First-principles data

HSE06 (relaxed in HSE06) gives a hole-induced peroxide defect (self-trapped holes, net charge +2) in amorphous InGaZnO$_{4}$ generated by melt quenching at 270 K/ps (on atoms within a few Å of an O site at the top of the valence band, originally bonded to Zn at 1.95 Å, In at 2.10 Å, Ga at 2.12 Å, Ga at 2.13 Å, Fermi level at the conduction band minimum, against the perfect film) (remark: a learned potential made the glass; not checked against measurements, and a related check on crystals missed; one site in one model; includes a lasting rearrangement of the glass; the glass itself moved as HSE06 relaxed it) a formation energy (charge +2) of 3.38 eV.

DFT (PBEsol) predicts that polar Pca2₁ Hf$_{0.5}$Zr$_{0.5}$O$_{2}$ containing In on 12.5% of cation sites together with compensating O-site vacancies on 3.12% of O sites (zero external stress, single Hf$_{14}$Zr$_{14}$In$_{4}$O$_{62}$ SQS cell, concerted ferroelectric switching by O migration across the cation layers via Pbcm) (remark: the same calculation in r2SCAN+rVV10 missed its lab check; real films switch at far lower fields) has an intrinsic coercive field from the path's steepest slope (forward) of 18.9 MV/cm and an intrinsic coercive field from the path's steepest slope (backward) of 19.6 MV/cm.